DFT results

## monoclinic CaCl₄Sn (C2/m, No. 12)
r2SCAN+rVV10 results
E_exfol: 9.9 meV/Å²
E_exf: 50 meV per atom
E_exf (lower-energy stacking): 11.2 meV/Å²

## tetragonal barium calcium tungstate (I4/m, No. 87), vanadium incorporated on the tungsten sublattice
r2SCAN with HSE06 band edges results
remark: further charges may be stable
number of unpaired electrons per defect of charge +1: 0.00
number of unpaired electrons per defect of charge -1: 0.00
number of unpaired electrons per defect of charge -2: 1

## orthorhombic Cu₂MgSe₄Si (Pmn2₁, No. 31), magnesium-on-silicon antisite (MgSi), growth conditions most conducive to defect formation
r2SCAN with HSE06 band edges results
formation energy for E_F in the middle of the band gap: 1.12 eV

## silicon, substitutional gallium atom neighboring the cobalt interstitial (Ga_{Si}–Coᵢ)
HSE06 results
remark: shallow levels aren't counted
energetically favoured charge state throughout the gap: 0 e

## anti-Ruddlesden-Popper Ca₄OSb₂, vacant oxygen site (VO)
r2SCAN+rVV10 with HSE06 band edges results
remark: further charges may be stable
300 K emission peak width (FWHM) for capture of a VBM hole by the 0 charge state: 0.29 eV

## monoclinic dilithium naphthalenedicarboxylate (P2₁/c, No. 14), chlorine incorporated on the oxygen sublattice (ClO), on the 4e position, fractional coordinates 0.08, 0.04, 0.69
DD-RSH-CAM results
remark: further charges may be stable
E(+/0) - E_VBM: 2.57 eV
E_CBM - E(+/0): 1.92 eV

## tetragonal Ba₃O₇Zr₂ (I4/mmm, No. 139), aluminum incorporated on the zirconium sublattice (AlZr)
r2SCAN with HSE06 band edges results
remark: further charges may be stable
PL band width W(300 K) for electron capture by the 0 state: 0.65 eV

## monoclinic F₆Ga₂Mg (C2/c, No. 15), (31-1) surface plane, half a layer of F termination above F, half a layer of F and F
r2SCAN results
E_surf: 0.39 J/m2

## SnO2, Al migration by the vacancy mechanism, rutile, on Sn's site, paired with a vacancy of Sn, charge -5
r2SCAN results
remark: The guest and the vacancy have formal charges of one sign, so they may repel, and be kept together only by the definition; this method missed its lab check
3D migration barrier: 2.06 eV

## Ba6IrPd (C2/m)
r2SCAN+rVV10 results
E_exfol: 36.2 meV/Å²
E_exf: 258 meV per atom
monolayer density of states at the Fermi level: 0.71 per eV per atom
monolayer WF: 2.37 eV
monolayer thickness excluding van der Waals radii: 4.17 angstrom

## tetragonal Ca₃O₄Zn (P4/mmm, No. 123), (111) surface plane, half a layer of CaO termination above CaO and ZnO, from the bulk band edges
r2SCAN results
electron affinity: 1.25 eV

## monoclinic CuLaS₂ (P2₁/c, No. 14), hole self-trapping
r2SCAN results
remark: no self-trapped carrier was found
polaron stabilization energy: 0.00 eV

## Bi₂Te₂Se₀.₄₆₇S₀.₅₃₃ (R-3m, No. 166), substitutionally disordered alloy
HSE06 results
computed E_gap: 0.72 eV

## MgCd2O3 (Cmc21), (100) surface, ending in Cd over O, from the bulk band edges
HSE06 results
ionization potential (IP): 6.72 eV

## In2Se2S (I41md), Se on In's site
r2SCAN+rVV10 with HSE06 band edges results
remark: further charges may be stable
E(+/0) - E_VBM: 0.69 eV
E_CBM - E(+/0): 1.66 eV
E(0/−) - E_VBM: 1.11 eV
E_CBM - E(0/−): 1.24 eV
E(−/3−) - E_VBM: 1.75 eV
E_CBM - E(−/3−): 0.60 eV

## baddeleyite-type hafnium oxide, aluminum incorporated on the hafnium sublattice neighboring scandium incorporated on the hafnium sublattice (AlHf–ScHf)
HSE06 results
remark: the host may rearrange around Al_Hf–Sc_Hf(0)
metastable E(0/−) - E_VBM: 1.90 eV
metastable E_CBM - E(0/−): 3.78 eV